{"formula": "Bi2O4Pb2Se", "sg": "I4/mmm, tetragonal", "case": "orbitals: Bi O Pb Se", "xc": "r²SCAN+rVV10", "O p-orbital character of the CBM in the freestanding monolayer [%]": 6, "monolayer CBM Pb(s) fraction [%]": 1, "Pb p-orbital character of the CBM in the freestanding monolayer [%]": 5, "monolayer CBM Se(s) fraction [%]": 6, "Se p-orbital character of the CBM in the freestanding monolayer [%]": 0.00}